Simulation summary

| Compound | Space group | Theory | Remark | Highest zone-center phonon frequency [cm-1] |
|---|---|---|---|---|
| HfZr2TiO8 | Cmmm | r²SCAN | without LO-TO splitting | 799 |